Computed values

Task: estimate the LDA result for PdGeS4 [P2/m].
Answer: formation energy -0.40 eV/atom

Q: What does PET-OMat-S (machine-learned potential) give for half-Heusler MgPtSb [F-43m] (remark: without LO-TO splitting)?
A: The highest-frequency Γ mode without LO–TO splitting is 226 1/cm.